BaRh5Si3 (space group Cmcm, #63) | r2SCAN meta-GGA | R(450 nm) 54 % | R(550 nm) 53 % | R(633 nm) 55 % | R(650 nm) 55 %
Pd4AgAu5 (space group P4/mmm, #123) | r2SCAN meta-GGA | average Pd Bader charge 0.10 e | average Ag Bader charge 0.28 e | average Au Bader charge -0.13 e
Ti2VB6 (space group P6/mmm, #191) | r2SCAN meta-GGA | elastic constant C11 683 GPa | elastic constant C12 86.5 GPa | elastic constant C13 114 GPa | elastic constant C33 468 GPa | elastic constant C44 258 GPa
SrFeAgP (space group P4/nmm) | r2SCAN + spin-orbit coupling | magnetocrystalline anisotropy constant 0.28 MJ/m³ | magnetic anisotropy energy (MAE) 0.15 meV per magnetic atom
Pb2MgCl6 (space group P42/mnm, #136) | r2SCAN+rVV10 | average Pb Bader charge 1.36 e | average Mg Bader charge 1.75 e | average Cl Bader charge -0.74 e
C12H12CuN10O6 (space group P-1, #2) | r2SCAN+rVV10 | compression modulus 17 GPa
CsEuTe3O8 (space group P-1) | r2SCAN meta-GGA | effective hole mass 11° away from the [10−1] direction 4.7 m₀ | hole effective mass mh* at 15° from the b* axis 7.4 m₀ | mh* (20° from a) 11 m₀
CrPt9Ga2 (space group P4/mmm, #123) | r2SCAN meta-GGA | electronic DOS at the Fermi energy 0.97 per eV per atom
La2CuPtO6 (space group P21/c, #14) | r2SCAN+U | average La Bader charge 2.17 e | average Cu Bader charge 1.24 e | average Pt Bader charge 1.51 e | average O Bader charge -1.18 e
RbKCdPb (space group Ama2, #40) | r2SCAN shifted to the HSE06 gap | refractive index along the a axis at 589 nm 3.74 | nb(589 nm) 3.48 | refractive index at 589 nm for light polarized along c 2.16
KCoP3O9 (space group P-6c2) | r2SCAN+U | linear pressure coefficient of Eg -4.0 meV/GPa | calculated V(dE_g/dV) 0.27 eV | calculated direct band gap deformation potential ∂Eg,dir/∂ln V 0.28 eV | volume dependence of the magnetic moment, ∂ln m/∂ln V -0.01 | bulk modulus B 68.5 GPa
HoNiSb2 (space group P4/nmm, #129) | r2SCAN meta-GGA | ρ_calc 8.87 g cm⁻³
Sr3Co2RhO9 (space group C2, #5) | r2SCAN+U | dNN(Co–O) 1.82 Å | dNN(Rh–O) 1.91 Å | dNN(Sr–O) 2.68 Å
CuSbAsO6 (space group C2/c, #15) | r2SCAN meta-GGA | elastic constant C11 311 GPa | elastic constant C12 148 GPa | elastic constant C13 53.9 GPa | elastic constant C22 268 GPa | elastic constant C23 29.8 GPa | elastic constant C33 150 GPa
BaIr2B2 (space group I4/mmm, #139) | r2SCAN meta-GGA | mean imaginary part of the interband dielectric function from 800 to 2500 nm 11
C8H16Cl2O4Pu (space group P-1, #2) | r2SCAN+rVV10 | electron effective mass for density of states calculations 19 m₀ | effective density of states at the conduction band edge at 300 K 2.1e+21 cm^-3 | separation between the lowest conduction band and the next one of the same spin 0.00 eV | energy separation to the opposite-spin conduction band minimum 0.26 eV | effective hole mass 20 m₀ | mh* (DOS) 7.4 m₀